ZnNa2O2 (I4/mmm) by LDA → volume per atom 13 Å3/atom
Nb5Ir (Cmmm) by HSE06 → lowest Γ-point phonon frequency excluding acoustic modes (imaginary reported as negative) 105.2 1/cm
GaPSe4 (P-42c), under an applied pressure of 0.5 GPa by PET-OMat-S+D3(BJ) (machine-learned potential) → lowest Γ-point phonon frequency excluding acoustic modes (imaginary reported as negative) 57.86 1/cm
AlGa2B2N5 (R3m) by vdW-DF-cx → E_form -0.9 eV atom⁻¹
Rh4Zn3Al (I4/mmm) by WC → volume per atom 13 Å3/atom
Pd3ScMg2 (P4/mmm) by PBEsol → volume per atom 16 Å3/atom
BaSr2Cu3O6 (C2/m) by PBEsol → electronic density of states near the Fermi level (within about 0.4 eV) 0.246 states/eV per atom, modulus of rigidity (Hill average) 66.12 GPa, Hill-averaged Young's modulus 167.2 GPa, ω_max(Γ) of the simulation cell 489.2 1/cm, SrCuO2–BaCuO2 mixing energy (P4/mmm endmembers as reference) 12.58 meV atom⁻¹, polycrystalline Poisson's ratio ν (Hill average) 0.264
alpha-VIr (Cmmm) by LDA → electronic density of states near the Fermi level (within about 0.2 eV) 0.662 states/eV per atom, average Fermi velocity 2.915 10⁵ m/s
VAu (P4/nmm), at 8 GPa by r2SCAN → a 3.154 Å, length of lattice vector c 5.978 Å, calculated density 13.85 g/cm3, mean nearest-neighbour (NN) spacing 2.635 Å, d_min(V–first shell) 2.598 Å, d_max from V to its first coordination shell 2.806 Å
ordered Al0.5In0.5N (P-4m2) by PBEsol → ω_max(Γ) of the simulation cell 646.8 1/cm, AlN–InN mixing energy (F-43m endmembers as reference) 52.69 meV atom⁻¹
Mg4PbS3Se2 (C2/m) by r2SCAN → calculated bandgap 2.3 eV
Ba4SiGeS4Se4 (Pm), ε_[010] = -0.75%, uniaxial by r2SCAN (remark: without LO-TO splitting) → top zone-centre optical mode 521 1/cm
PdTi8 (I4/mmm) by r2SCAN → lowest Γ-point phonon frequency excluding acoustic modes (imaginary reported as negative) -121.2 1/cm
PdTi5 (Cmmm), ε_[100] = +3%, uniaxial by MEAM (force field) → lowest Γ-point phonon frequency excluding acoustic modes (imaginary reported as negative) 66.37 1/cm
WAl2O6 (P-31m) by LDA → calculated minimum direct band gap 2.671 eV
NaSnIrH6 (P3m1) by PBEsol (remark: without LO-TO splitting) → top zone-centre optical mode 2010 1/cm
In4BAs2PSb2 (Cm), (001) biaxial strain, ε = -2.4% by HSE06 → volume per atom 26 Å3/atom
Cu4HgHf (F-43m) by HSE06 → volume per atom 14 Å3/atom
MoPd3 (P63/mmc) by r2SCAN+SOC → electronic density of states near the Fermi level (within about 0.4 eV) 0.901 states/eV per atom
AlCuNiIr (F-43m) by SCAN → calculated bandgap 0.0 eV
CuAg3Cl4 (I-42m) by MACE-MPA-0 (machine-learned potential) → bulk modulus 35 GPa
Sn2Ge2SSe3 (Pm), (001) plane strained biaxially by +3%, remaining dimensions unchanged by r2SCAN+rVV10 (remark: without LO-TO splitting) → top zone-centre optical mode 262 1/cm
CrCoO3 (R-3) by rVV10+U → largest single-site spin moment (m_max) 3.166 Bohr magnetons
B20 NiSi (P213), +1.2% uniaxial strain along [001] by HSE06 → calculated bandgap 0.0 eV; vs lab value: unstrained NiSi (Pnma): band gap 0 eV (metallic, no gap)
AlGa2In2As5 (R3m) by HSE06 → calculated bandgap 0.7 eV
CdNaPSe4 (I-4) by MACE-MPA-0 (machine-learned potential) (remark: doubtful: it relaxed to a cell whose proportions differ from the given one's by over 8%) → bulk modulus 18 GPa
ZnMn2Sc3 (P4/mmm) by HSE06 (remark: doubtful) → volume per atom 20 Å3/atom
ordered PbSe0.2Te0.8 (C2/m) by HSE06 → a 15.12 Å, unit cell dimension b 4.559 Å, length of lattice vector c 11.16 Å, calculated density 8.059 g/cm3, mean nearest-neighbour (NN) spacing 3.181 Å, interaxial angle β in the conventional cell 119.5 deg
ScHfP2 (P4/mmm) by HSE06 → θD from the mean sound velocity 459.4 K
SbAlF6 (R-3), lattice parameters set to IrAlF6 values by r2SCAN (remark: without LO-TO splitting) → top zone-centre optical mode 614 1/cm
CdMgSTe (Pmm2) by HSE06 → lowest Γ-point phonon frequency excluding acoustic modes (imaginary reported as negative) 55.99 1/cm
K2InGaH4 (Amm2) by PBEsol (remark: doubtful) → mean electronic dielectric constant ε∞ 6.114, directionally averaged long-wavelength refractive index 2.473